First-principles data

* (0001) surface of fluorinated α-Al2O3, 10.2 F atoms/nm², ligand transfer F* + SiCl(CH3)3 → Cl* + SiF(CH3)3, which hands Cl to a top Al atom (originally bonded to 2 O and 2 F), 1.37 nm² surface cell: transition-state theory on ωB97M-V//r²SCAN+rVV10 (remark: r2SCAN+rVV10 missed its lab check on barriers; the products lie above the transition state; the starting site has a lower form) log10 r (r in s⁻¹ per free site) from the gas phase at 1 Torr, 150 °C 4.2, log10 r (r in s⁻¹ per free site) from the gas phase at 1 Torr, 250 °C 3.5, log10 r (r in s⁻¹ per free site) from the gas phase at 1 Torr, 350 °C 3.0, log10 of the unimolecular rate constant in s⁻¹ at 150 °C, adsorbed state to transition state 6.6, log10 of the unimolecular rate constant in s⁻¹ at 250 °C, adsorbed state to transition state 7.6, log10 of the unimolecular rate constant in s⁻¹ at 350 °C, adsorbed state to transition state 8.4
* amorphous Ta24Ti36N40, melt-quenched: PBEsol (remark: a learned potential made the glass) minimum Ta–Ta interatomic distance 2.57 Å, minimum Ta–Ti pair distance r_min 2.54 Å, minimum Ta–N pair distance r_min 1.96 Å, minimum Ti–Ti interatomic distance 2.49 Å, minimum Ti–N pair distance r_min 1.87 Å, minimum N–N interatomic distance 2.49 Å
* Si(111), with one Cl on each top Si atom, etch step Cl(g) → Cl (on the site's own Si), with the surface's Si-Si and Si-Si (the named bond) parted, and Si-Cl formed (the first reaction of Cl• near the Si-Si back bond of (*Si)2SiCl2; once the site has reacted with 1 Cl2), 1.15 nm² cell: r²SCAN+rVV10 (remark: this method missed its lab check on barriers; an adsorbed atom starts beneath the surface; another bond may react more easily; includes the strain of a crowded layer; semilocal DFT tends to lower or remove radicals' barriers; without the halogen atom's spin-orbit coupling) ETS relative to the separated reactants -0.11 eV
* β-Ga2O3 in C2/m, N on O's site next to Zn on Ga's site, charge +2, spin 1, on the Ga site with 4 O at a mean 1.84 Å and the O site with 3 Ga at a mean 1.91 Å, about C1 symmetry, nucleus: O with 2 Ga at 1.81 to 1.89 Å and 1 Zn at 1.86 Å, 2.96 Å from the atom with the most spin: r²SCAN on HSE06 geometries (remark: the ground state is unsure; in a test radical the isotropic part was over 25% off the all-electron value) ¹⁷O Fermi contact term -5.73 MHz, A_dip(¹⁷O) (A∥ = A_iso + 2A_dip) -2.66 MHz
* gaseous AlH(NMe2), name: (dimethylamido)hydridoaluminium: binary-encounter-Bethe (BEB) theory on Hartree-Fock orbitals with an ωB97M-V threshold (remark: this method missed its lab check) peak electron-impact TICS 11.5 Å²
* polar orthorhombic ZrO2 (space group 29) with cation-site Ho at 6.25% and compensating O vacancies on 1.56% of the O sublattice, unstressed, one Zr30Ho2O63 SQS, uniform polarization inversion, SA-type oxygen displacement across the cation planes, Pbcm structure on the path: r²SCAN+rVV10 (remark: 4f levels left out) transition-state volume per cation 33.44 Å³, calculated bandgap energy (at the transition state) 3.59 eV
* amorphous Ga-Zn oxide (Ga:Zn = 5:1), Ga atom (bonded to 4 O; 3.20 Å from the defect) at interstitial H (charge -1; as a hydroxyl; nearest metals Ga at 2.4 Å, Ga at 2.5 Å, Ga at 2.6 Å, Ga at 3.1 Å and Ga at 3.2 Å): r2SCAN (remark: such values missed their lab check; a learned potential made the glass; metals trap two of the electrons; includes a lasting rearrangement of the glass) ⁷¹Ga quadrupole coupling constant (C_Q) -22.7 MHz, asymmetry ηQ of the quadrupole coupling tensor 0.41
* 4H-silicon carbide, selenium substitutional on carbon (SeC), 4H polytype, charge +1, spin 1/2, on the hexagonal site of C, about Cs symmetry, nucleus: Se with 4 Si at 2.24 to 2.35 Å, part of the defect, 2.35 Å from the atom with the most spin: r²SCAN on HSE06 geometries (remark: the isotropic part lacks core polarization; in a test radical the isotropic part was over 25% off the all-electron value) ⁷⁷Se isotropic hyperfine constant a_iso 266 MHz, ⁷⁷Se dipolar hyperfine constant T (A∥ = A_iso + 2T) 6.36 MHz
* diamond-cubic germanium in #227, titanium interstitial (Ti_i), at the measured lattice, charge +2, spin 1, about C3v symmetry, nucleus: Ge with 4 Ge at 2.44 to 2.45 Å, 6.18 Å from the atom with the most spin, mean of 3 alike: HSE06 (remark: the isotropic part lacks core polarization) germanium-73 hyperfine tensor eigenvalue closest to zero -1.23 MHz, ⁷³Ge A-tensor principal component (second largest in magnitude) -1.27 MHz, ⁷³Ge principal hyperfine coupling constant (largest in magnitude) -1.43 MHz
* Er-doped anatase TiO2 with 1 Er on the Ti sublattice and 1 H at interstitial sites per 16 f.u., most stable configuration found, fully relaxed, Pm symmetry, ideal anatase axes, a ≤ b: PBEsol (remark: not checked against measurements; includes local shifts around the defects) average polar shift of Ti in the a direction 0.000 Å, average b-axis polar displacement of titanium atoms 0.004 Å, c component of the average Ti polar displacement 0.003 Å, polarization P from ionic displacements and formal charges 0.6 μC/cm2
* ZB gallium(III) arsenide, complex formed by an oxygen substitutional on arsenic and a nitrogen substitutional on arsenic (OAs–NAs), charge +1, Cs symmetry, local vibrational mode: the highest of 6, mainly a stretch of Ga-N: r2SCAN proportion of the vibrational mode's kinetic energy localised on the nitrogen of the defect 0.92, mode KE fraction on one Ga (1.97 Å from defect N) 0.07, angle between ⟨111⟩ and the displacement of the defect N atom 19 deg
* rhombohedral lanthanum aluminum oxide in #167, palladium substitutional on aluminum (PdAl), atoms exchanged with reservoirs of the pure elements: HSE06 (remark: a hybrid suits this metal reservoir poorly; not checked against measurements) E_form (EF at midgap) 8.45 eV, energetically most favorable charge state, Fermi level halfway between VBM and CBM 0.00 e, formation energy (charge +1, Fermi level at VBM) 5.82 eV, formation energy (charge 0, Fermi level at VBM) 8.45 eV, formation energy (charge -1, Fermi level at VBM) 11.40 eV, formation energy (charge -3, Fermi level at VBM) 19.88 eV
* reaction Ti(N(CH3)2)2Cl2* → Ti(CH3NCH2)(N(CH3)2)Cl2* + H* on Al-terminated γ-TiAl(110) precovered with 7.3 Cl per nm², surface cell area 1.37 nm²: rev-vdW-DF2 (remark: the layer has a lower arrangement that the search missed; the barrier may be too high, as the path starts above the reactants' lowest state; the surface itself rearranges; counts from the reactant's rearranged layer; the top may be too high, as its layer is in a higher form than the reactant's; the search may have missed a lower arrangement of the layer; may include a further rebuilding of the surface; the layer is metastable; the barrier may be too low, as DFT didn't follow the whole path) transition-state C–H bond length for the bond being broken 1.54 Å, ν‡ (magnitude of the imaginary frequency, fixed slab) 1043 cm^-1, net QTAIM charge on the adsorbate in the transition state -1.31 e, zero-point energy correction to the forward activation energy -0.11 eV
* a-GaZnO (Ga:Zn = 1:1), O atom (bonded to 2 Ga and 2 Zn at 1.86 to 2.21 Å), defect-free, melt-quenched sample 3: r2SCAN (remark: such values missed their lab check; a learned potential made the glass; the sign means little, as η is near 1) ¹⁷O quadrupole coupling constant (C_Q) -2.22 MHz, asymmetry ηQ of the quadrupole coupling tensor 0.97
* hexagonal gallium(III) nitride, complex formed by a nitrogen interstitial and an iron substitutional on gallium (N_i–Fe_Ga), minimum-energy configuration at every charge state: DD-r²SCAN (remark: not checked against measurements) lowest eigenvalue of the elastic dipole tensor in charge state -1, with the Fermi level at the VBM (positive for lattice expansion) 10.9 eV, intermediate principal value of the elastic dipole tensor (positive = expansive) for charge state -1, Fermi level at the VBM 13.2 eV, maximum principal elastic dipole, charge -1, EF − E_VBM = 0 (positive for expansion) 16.5 eV
* hexagonal germanium oxide, complex formed by an yttrium substitutional on germanium and a nitrogen substitutional on oxygen (YGe–NO), minimum-energy configuration at every charge state: DD-r²SCAN (remark: the pair may not be bound; not checked against measurements) lowest eigenvalue of the elastic dipole tensor in charge state -2, with the Fermi level at the VBM (positive for lattice expansion) -2.0 eV, intermediate principal value of the elastic dipole tensor (positive = expansive) for charge state -2, Fermi level at the VBM 3.5 eV, maximum principal elastic dipole, charge -2, EF − E_VBM = 0 (positive for expansion) 8.7 eV
* amorphous Ga-Zn oxide (Ga:Zn = 1:2), Ga atom (neighbours O at 1.83, 1.84, 2.00 and 2.18 Å; H at 1.63 Å; nearest metal Ga at 2.93 Å; 1.63 Å from the defect) at an O vacancy holding two H (charge 0; as two H on metals; the missing O was bonded to 2 Ga and 1 Zn; nearest metals Zn at 1.7 Å, Ga at 2.3 Å, Ga at 2.3 Å, Zn at 3.4 Å and Ga at 3.4 Å): HSE06 ΔSCF on r²SCAN geometries (remark: not checked against measurements; a learned potential made the glass) Ga 2p core-level shift (CLS) from the mean Ga binding energy in the pristine film 0.06 eV
* layer of (001)-oriented m-HfO2 with an amorphous SiO2 underlayer, Si atom (bonded to 3 O at 1.63 to 1.66 Å and 1 Si at 2.47 Å; 1.4 Å from the defect's centre; 5.7 Å into the amorphous SiO2 from the interface) at an O vacancy (charge 0; 4.9 Å into the amorphous SiO2 from the interface) in a stack: PBEsol ΔSCF on HSE06 geometries (remark: atoms' shifts narrowly missed their lab check; one small model of the interface; the frozen core made Si's shifts 12% too large in test molecules) Si 2p binding energy shift with respect to the same atom without the defect -0.58 eV, initial-state part of the defect-induced Si 2p BE shift (same atom, with vs. without the defect) -0.08 eV, final-state relaxation contribution to the Si 2p BE shift vs. the same atom with no defect -0.50 eV
* zirconium mononitride in #225, germanium diffusion by exchange with a vacancy, N sublattice, paired with V_N, rich limits at the elemental references or the onset of spontaneous vacancy formation, other compounds not considered: RPBE on r²SCAN geometries (remark: the same calculation in r2SCAN missed its lab check; diffusion in real samples may be far faster) Q with thermal equilibrium vacancies (Zr-rich limit) 3.06 eV, Q with thermal equilibrium vacancies (N-rich limit) 5.03 eV
* hydroxylated monoclinic HfO2(-111) surface (2.3 terminal OH/nm², 2.3 bridging OH/nm²), C atom (in C12H29N3Ta; bonded to N and 3 C) of the adsorbed product of the step O-H* + Ta(NtBu)(NEt2)3 → O-Ta(NtBu)(NEt2)2* + HNEt2, adsorbed at a surface density of 0.76 × 10¹⁴ per cm²: r²SCAN ΔSCF on r²SCAN+rVV10 geometries (remark: its lab check passed, but had no case like this; the product may have lower forms) binding energy Eb of the carbon 1s level with respect to the vacuum level of the surface without adsorbates (calibrated to one measured line) 290.66 eV
* fcc Ir(111)/H/fcc Ir(111) junction with 3.5 H atoms per nm², sequence from the lowest layer up, close-packed rows parallel, top and bottom leads aligned: r2SCAN (remark: this method missed its lab check; an idealized interface) W_sep at the weakest cut 4.54 J/m²
* wurtzite aluminum nitride, carbon substitutional on aluminum (CAl), charge 0, Cs symmetry, local vibrational mode: the highest of 3: RPBE at r²SCAN's lattice harmonic wavenumber ν̃ 982 cm^-1
* a-Ta2O5 surface, OH coverage 4.7 nm⁻², reaction O-AlMe(OiPr)* + H2O → O-Al(OH)(OiPr)* + CH4 (co-reactant's ligand exchange; following O-H* + AlMe2(OiPr) → O-AlMe(OiPr)* + CH4; the grafted Al is bonded to one O and one OH of the surface), 1.27 nm² surface cell: RPBE//r²SCAN+rVV10 (remark: r2SCAN+rVV10 missed its lab check on barriers; one patch of a glass that a learned potential made) activation energy from the adsorbed state 0.85 eV, TS energy vs. separated reactants 0.56 eV, reverse activation energy from an intermediate 1.72 eV
* Sc/H co-substituted polar orthorhombic Hf0.5Zr0.5O2, Sc at 6.25% of the cation sublattice and H at 3.12% of the anion sublattice, fully relaxed Hf15Zr15Sc2O62H2 supercell, one special quasi-random structure: r2SCAN (remark: not checked against measurements) cell length a 5.255 Å, b lattice parameter 5.047 Å, c 5.081 Å